chromium tungsten silicide (CrW3Si8) [C222, no. 21] | LAK (remark: doubtful: it includes the strain energy of another functional's geometry) | energy of mixing from CrSi2 and WSi2 in the Fddd structure 12.74 meV/atom